Simulation summary

| crystal | system | functional | remark | infrared intensity (per cell, field normal to the surface) [km/mol] |
|---|---|---|---|---|
| amorphous SiO2 with 4.1 OH per nm² | band of the Si-O stretch of OH bonded to Si (mixed with the motion of the slab's own bonds; the lower in wavenumber of 2 such; 4 modes per cell) at the reacting site before the step O-H* + SiMe3(OEt) → O-SiMe2(OEt)* + CH4, 1.5 nm² cell | rev-vdW-DF2 | not checked against measurements; one small patch, and a learned potential made the glass | 250 |